InSb, (110) film, about 9 Å thick, with Bi for the outermost Sb by PBEsol => E_vac − E_CBM 3.75 eV
LiGaSe₂ (LGSe) in I4̄2d, #122, (110) slab, 6.2 Å film by r²SCAN => E_vac − E_CBM 3.33 eV
Sb₄SeTe₅ in C2/m, #12, (010) slab, 4.2 Å film by PBEsol => E_vac − E_CBM 3.71 eV
NaBiS₂ (sodium bismuth sulfide) in R3̄m, #166, (112̄0) slab, 12.0 Å film by revPBE+D3(BJ) => E_vac − E_CBM 3.01 eV